Computed values

[r²SCAN on r²SCAN+rVV10 geometries] SiO2(101) (α-cristobalite, single SiOH: 4.9 nm⁻²), reacted C2F4 (turned into C2HF4O (with OH from the slab, on Si)), adsorption density 0.61 nm⁻² (remark: other products may be lower): change in the vacuum energy level from the adsorbate-free to the adsorbate-covered surface = 0.29 eV